First-principles data

GB diffusion of In in fcc Cu, Σ9 (221)[1-10] symmetric tilt boundary | r²SCAN (remark: this method missed its lab check) | relative energy of substitutional In, referenced to the most stable In state there 0.13 eV | energy of the In_Cu–V_Cu pair relative to the most stable In state there 0.00 eV | energy of interstitial or interstitialcy In above the most favourable In configuration there 0.96 eV
aqueous cleavage of the Si-O bond of Si(CH3)3-OSiH3 (a cluster model of a low-k organosilicate) by HO2⁻ (keeping its O-O bond), 3 additional explicit H₂O, etchant at 1 mol L⁻¹, associative reaction path | PBE0-D3(BJ)/SMD//B3LYP-D4 (remark: this method missed its lab check) | ΔG‡(25 °C, largest rise from reactants or any earlier minimum) 68.5 kJ/mol | log10 of the Eyring rate constant per bond (s⁻¹) at 25 °C and 1 M etchant 0.8
isolated slab with 8 metal-atom layers built from bulk ferroelectric Pca21 HfO2 in the (011) orientation, c as the polar axis, uptake of 3 NH3 per surface in a 37 Å² cell | r²SCAN+rVV10 (remark: not checked against measurements; some molecules are loosely bound and turn easily; sensitive to the arrangement of H) | vacuum-level shift on going from the negatively to the positively polarised face -1.18 eV
electron-induced cleavage of a free SnH(NH2)3 molecule into neutral SnH(NH2)2, the NH2⁺ fragment ion and 2 outgoing electrons | CCSD(T)//ωB97X-D3(BJ) (remark: not checked against measurements) | minimum energy thermochemically required for the reaction at 0 K 14.35 eV
a-SiO2 with a surface OH coverage of 4.1 per nm², HfI4 adsorbed on a full inhibitor layer of bis(dimethylamino)dimethylsilane (bound by SiMe2(NMe2)2 + H* → SiC4H12N* + C2H7N; 2.1 per nm²), A = 1.45 nm², P = 10 Pa | transition-state theory on optB88-vdW//r²SCAN+rVV10 (remark: not checked against measurements; one patch of a glass that a learned potential made; the slab has a lower form; with estimated vibrations) | lg θeq for molecular adsorption at 250 °C, with no reactions considered -8.9
Y-doped ferroelectric ZrO2 (Pca21, 12.5% cation substitution, 3.12% of O sites vacant for charge compensation) with dopants filling adjacent (001) cation planes one after another, Zr28Y4O62 cell at its equilibrium lattice parameters | GGA-PBEsol (remark: the polar phase is strongly distorted) | ε∞ (mean) 5.32
Si(110) surface with all other surface sites capped by H, reaction Ga(C2H5)3(g) → Ga(C2H5)2* + C2H5* (dissociative adsorption) at two bonded surface atoms (bare Si and bare Si), periodic surface cell, 1.25 nm² | r²SCAN+rVV10 (remark: not checked against measurements) | precursor-state adsorption energy before reaction (negative = bound) -1.11 eV | energy of the product relative to the separated reactants -3.16 eV
zirconium monosilicide (Cmcm, No. 63), 0.2 atomic percent excess silicon | r²SCAN + dilute-defect thermodynamics (remark: this method missed its lab check on diffusion in compounds; a lower path may exist) | Q_eff (E_f + Em) for diffusion via Zr vacancies, ∥ a, 300 °C 3.97 eV | apparent a-axis diffusion activation energy at 300 °C, Si antisite–vacancy complex mechanism, formation plus migration 3.14 eV | apparent activation energy of a-axis diffusion by the Zr interstitial mechanism at 300 °C, including defect formation and migration 11.26 eV
gaseous GeHF2Cl, name: chlorodifluorogermane | ωB97M-V//ωB97X-D3(BJ) | vertical ionization potential 12.67 eV
CoSi2-on-CoSi2(111) thermal ALD (Si-terminated starting surface, Co(CO)3(NO) pulse, then SiH4 pulse, then H2 pulse), doses: 10 Pa for 2 s then 100 Pa for 10 s then 100 Pa for 10 s, with 5 s purges | a mean-field microkinetic model on rev-vdW-DF2 (worse than guessing on published processes) (remark: this model missed its lab check; the model has no sink for the precursor's carbon, so any that stays limits growth; rests on which adsorbates are assumed to crowd each other; the precursor may go on decomposing, so the real window may end far lower; the film may be impure) | onset temperature of the ALD window in a scan from 50 to 400 °C 400 °C
amorphous oxide with a metal composition of In:Ga:Zn = 5:1:3, O atom (bonded to 3 In at 2.04 to 2.14 Å), pristine, quenched model 4 | LAK on r²SCAN geometries (remark: such values missed their lab check; a learned potential made the glass; the sign means little, as η is near 1) | ¹⁷O quadrupole coupling constant (C_Q) 3.89 MHz
hydroxylated monoclinic ZrO2(-111) surface (4.5 bridging OH/nm²), C atom (bonded to O and 2 C, and to O of the surface) of intact adsorbed hexafluoroacetylacetone (enol), adsorption density 0.75 nm⁻² | r²SCAN on r²SCAN+rVV10 geometries (remark: at best metastable, as a reacted form is lower; a bond of the surface opens) | ground-state q_Bader(C) 1.13 e | Bader charge of C with the core hole (hole charge included) -0.01 e | adsorbate Bader electron gain in the core-hole state (overstates charge transfer) 0.56
pristine Mo(110) compared to a-SiO2 with a surface OH density of 4.1 per nm², initial uptake of Mo(CO)6 after the inhibitor ethanol (100 Pa; a layer with a one-molecule gap in each cell wherever it stays), precursor partial pressure 10 Pa | transition-state theory on rev-vdW-DF2//r²SCAN+rVV10 (no better than guessing on published processes) (remark: this method missed its lab check on sticking probabilities; first steps on ideal surfaces, not a film's selectivity; one patch of a glass that a learned potential made; the slab has a lower form; this approach missed its lab check on selectivity; uptake on Mo(110) is rough) | base-10 logarithm of the uptake rate on Mo(110) relative to SiO2 at 150 °C 11.6 | base-10 logarithm of the uptake rate on Mo(110) relative to SiO2 at 250 °C 10.3 | base-10 logarithm of the uptake rate on Mo(110) relative to SiO2 at 350 °C 9.3
BuNH2 adsorbed on amorphous Al2O3 with 7.2 OH per nm², molecularly adsorbed at 0.90 per nm² | r²SCAN+rVV10 (remark: one small patch, and a learned potential made the glass; the surface is metastable, as it has a lower form) | energy cost of deforming the surface to its adsorbed geometry 0.51 eV | ΔE_def of the adsorbate 0.05 eV | interaction term of the adsorption energy, with adsorbate and surface in their deformed geometries -2.24 eV | ΔEc,nl on adsorption (nonlocal dispersion term) -0.41 eV
nitrided 4H-SiC(11-20)/SiO2 stack, Si atom (bonded to 1 O at 1.60 Å, 1 N at 1.76 Å and 2 C at 1.84 to 1.88 Å; 1.8 Å from the defect's centre; 0.8 Å into the 4H-SiC from the interface) at a C dangling bond (backed by three Si) (charge 0; spin moment 1 μB; 0.8 Å into the 4H-SiC from the interface) in a stack | r²SCAN ΔSCF on HSE06 geometries (remark: atoms' shifts narrowly missed their lab check; one small model of the interface; the mean of any spin-split line; the frozen core made Si's shifts 12% too large in test molecules) | Si 2p binding energy minus its average over interior sites of the 4H-SiC without the defect 0.85 eV
ionization equilibrium [Co(HO2)(H2O)5]⁺ ⇌ H⁺ + [Co(HO2)(OH)(H2O)4] in aqueous media, ligand, in any protonation state: peroxide | ωB97M-V/C-PCM//B3LYP-D4 with no outer waters and a literature proton hydration energy (remark: the same calculation in ωB97M-V/SMD missed its lab check) | pKa value at 25 °C 11.0
magnesium oxide, Hf_Mg defect, q = +2, defect density 1×10²⁰ cm⁻³, without phonon-carrier scattering | HSE06 (partly with r²SCAN force constants) + T-matrix and Boltzmann transport (remark: the same calculation in r2SCAN missed its lab check on dopants that give free carriers; the defect's scattering is probably a little low) | mean defect scattering rate of 2 THz phonons 5.4 ns⁻¹ | mean defect scattering rate of 3 THz phonons 70 ns⁻¹ | mean defect scattering rate of 4 THz phonons 470 ns⁻¹ | mean defect scattering rate of 6 THz phonons 110 ns⁻¹ | mean defect scattering rate of 8 THz phonons 99 ns⁻¹ | mean defect scattering rate of 12 THz phonons 200 ns⁻¹
combined attack by HF(aq) and H3O⁺(aq) on the SiON model cluster Si(OSiH3)(NH2)2-NHSiH3 with rupture of the Si–N bond, 3 additional explicit water molecules, 1 M preassociated etchant, associative pathway | ωB97M-V/SMD//B3LYP-D4 (remark: this method missed its lab check; probably overstates the barrier, as another protonated group would leave first; ωB97M-V's Si-N barriers are far below those from measured etch rates) | gas-phase electronic energy term in the Gibbs free energy barrier ΔG‡ at 25 °C 20.1 kJ/mol | continuum solvation term of the activation Gibbs energy ΔG‡ at 25 °C 14.9 kJ/mol | zero-point energy contribution to the Gibbs free energy of activation at 25 °C -8.1 kJ/mol | thermal enthalpy contribution to ΔG‡ at 25 °C 3.2 kJ/mol | entropy term (-TΔS) of the free energy barrier at 25 °C -9.7 kJ/mol
bare TiN(100) versus amorphous SiO2 with 4.1 OH per nm², initial uptake of HfCl4 after the inhibitor aniline (100 Pa; a layer with a one-molecule gap in each cell wherever it stays), precursor at 10 Pa | transition-state theory on optB88-vdW//r²SCAN+rVV10 (no better than guessing on published processes) (remark: r2SCAN+rVV10 missed its lab check on sticking probabilities; first steps on ideal surfaces, not a film's selectivity; one patch of a glass that a learned potential made; the slab has a lower form; this approach missed its lab check on selectivity; uptake on TiN(100) is rough) | lg of the uptake rate on TiN(100) relative to that on SiO2, at 150 °C -1.8 | lg of the uptake rate on TiN(100) relative to that on SiO2, at 250 °C -2.2 | lg of the uptake rate on TiN(100) relative to that on SiO2, at 350 °C -2.3
W monomer on a monolayer of Pd strained pseudomorphically to Ru(0001) | transition-state theory on PBEsol with r²SCAN+rVV10's prefactor (remark: not checked against measurements; functionals disagree on its spin; the added element's arrangement is assumed; the prefactor is assumed, and may be tenfold off) | per-path rate constant for adatom exchange with a surface atom at 25 °C 0.00056 s⁻¹ | per-path rate constant for adatom exchange with a surface atom at 100 °C 0.74 s⁻¹ | per-path rate constant for adatom exchange with a surface atom at 250 °C 2700 s⁻¹ | per-path rate constant for adatom exchange with a surface atom at 400 °C 250000 s⁻¹
loss of Cl⁻ from MoCl2Br2 on gas-phase electron attachment to leave neutral MoClBr2 | r²SCAN-D4//ωB97X-D3(BJ) (remark: not checked against measurements) | minimum energy thermochemically required for the reaction at 0 K 0.12 eV
amorphous GaZnO_x (Ga/Zn = 2/1), O atom (bonded to 2 Ga and 1 Zn; 2.72 Å from the defect) at an O vacancy (charge +2; the missing O was bonded to 1 Ga and 2 Zn; nearest metals Ga at 1.9 Å, Zn at 2.9 Å, Ga at 2.9 Å, Zn at 3.0 Å and Zn at 3.1 Å) | r²SCAN (remark: such values missed their lab check; a learned potential made the glass) | ¹⁷O quadrupole coupling constant (C_Q) 5.41 MHz | quadrupole asymmetry parameter η 0.42
rhodium vacancy at the aluminum-terminated (111) face of RhAl in the CsCl structure, ideal bulk truncation, energetically most favorable termination | r²SCAN + transition-state theory with r²SCAN vibrations (remark: this method missed its lab check on pure metals' adatoms; this ideal face wouldn't be stable in equilibrium) | decimal logarithm of the defect diffusivity in cm²/s at 300 °C -23.3 | lg(δD) for surface mass transport, δD in cm³/s, T = 100 °C, stoichiometric crystal -50.9 | lg(δD) for surface mass transport, δD in cm³/s, T = 300 °C, stoichiometric crystal -37.2 | lg(δD) for surface mass transport, δD in cm³/s, T = 400 °C, stoichiometric crystal -33.4
the gas-phase ion-pair formation e⁻ + B(SiH3)3 → B(SiH3)2⁺ + SiH3⁻ + e⁻ | CCSD(T)//ωB97X-D3(BJ) (remark: not checked against measurements) | minimum energy thermochemically required for the reaction at 0 K 9.31 eV